DFT results

With PBE, we obtain for Hf$_4$CoCu (space group C2/m) a density of states N(E) averaged over approximately E$_F$ ± 0.2 eV of 0.769 states/eV per atom, a spin polarization near the Fermi level of 6.58 % and a highest spin moment of any atom of 0.818 μ_B.

With PW91, we obtain for TiW (space group Cmmm) a density of states N(E) averaged over approximately E$_F$ ± 0.2 eV of 1.411 states/eV per atom and an average v$_F$ of 4.015 10⁵ m/s.

Calculations on ordered Mg$_{0.5}$Cd$_{0.5}$ (space group P3m1) (+1.5% biaxial strain in the (0001) plane) with PBE+SOC (remark: doubtful: the k-mesh, or the interpolation on it, may be too coarse) yield a density of states N(E) averaged over approximately E$_F$ ± 0.2 eV of 0.409 states/eV per atom.

Calculations on ordered Ba$_{0.5}$Sr$_{0.5}$RuO$_3$ (space group Fm$\bar{3}$m) with PBEsol yield a density of states N(E) averaged over approximately E$_F$ ± 0.2 eV of 0.566 states/eV per atom, a spin polarization near the Fermi level of 8.36 % and a highest spin moment of any atom of 1.000 μ_B.